Q: What does transition-state theory on optB88-vdW//r²SCAN+rVV10 give for the reaction Mo(CO)6 → Mo(CO)5* + CO on α-cristobalite SiO2(101) with 4.9 Si-H per nm² (1.63 nm² cell, gas at 10 Pa) (remark: not checked against measurements)?
A: The log10 of the desorption rate constant of the gaseous product in s⁻¹ at 250 °C is 13.0.